DFT results

With GGA-PBEsol, we obtain for Fe4Al3 in No. 139 a bulk modulus K of 133 GPa.

Calculations on the (001) surface of TiV in P4/nmm (6.4 Å film) with TM (remark: doubtful: the cell isn't fully relaxed) yield a surface energy per unit area of 1.75 J/m².

With TASK, we obtain for the (0001) surface of Rh3Pt in P63/mmc (4.4 Å film) (remark: doubtful) an average DOS within approximately ±0.2 eV of the Fermi level of 1.468 states/eV per atom.

With r2SCAN meta-GGA, we obtain for ScLaSe3 in P21/m an average volume per atom of 27.4 Å³/atom.